ordered Cd0.5Zn0.5O (space group Cm), +2.25% [010]/[100] shear strain by r2SCAN meta-GGA → strain-induced change in total energy 0.513 meV per atom, tangential stress 0.504 GPa
Ca4CBr4 (space group I4/mmm) by DFT (PBEsol) (remark: doubtful: the gap is so narrow that the bands may be crossed or inverted) → computed VBM–CBM gap 0.13 eV
ZnPbSSe (space group P3m1) by MACE-MPA-0 (machine-learned potential) → lowest optical-branch frequency at the BZ center (negative for an imaginary mode) 26.36 cm⁻¹
AlGa2As3 (space group Imm2), using the Ga2AlP3 cell parameters by PET-OMat-S (machine-learned potential) (remark: without LO-TO splitting) → highest-frequency Γ mode without LO–TO splitting 403 cm⁻¹
CoNiCu (space group P3m1) by PET-OMat-S (machine-learned potential) → bulk modulus K 177 GPa
SnSi2 (space group I-4m2) by DFT (PBE) → E_form 0.15 eV per atom
Y2TaNbO8 (space group C2), -0.75% biaxial strain in the (100) plane by DFT-LDA → hole conductivity effective mass (directional harmonic mean) 1.868 m_0
ReSTe, 2D sheet, using the WSTe cell parameters by WC (remark: doubtful) → WF 3.86 eV
ordered FeSe0.5Te0.5, 2D sheet by DFT (PBE) (remark: doubtful) → density of states within about 0.2 eV of the Fermi energy 0.404 states/eV per atom, spin polarization near E_F -30.07 %
PbSnSi2O8 (space group Pm) by DFT (PBEsol) → hole conductivity effective mass (directional harmonic mean) 2.757 m_0
Mg2CuGeO4 (space group Cm), +0.75% uniaxial strain along [001] by rev-vdW-DF2 → cell parameter a 4.259 Å, lattice parameter b 4.181 Å, length of lattice vector c 9.617 Å, density 4.941 g/cm³, avg. NN distance r_NN 2.026 Å, d_min(Mg–first shell) 2.018 Å
2H-NbS2 (space group P63/mmc), at 4 GPa by PBE+D3(BJ) → cell parameter a 3.263 Å, length of lattice vector c 11.43 Å, density 4.947 g/cm³, avg. NN distance r_NN 2.448 Å, d_min(S–first shell) 2.448 Å, d_max from S to its first coordination shell 2.448 Å; vs experimental value: NbS2 (2H, P63/mmc) at ambient pressure: a = 3.31 Å; NbS2 (hexagonal, P63/mmc) at ambient pressure: density 4.41 g/cm³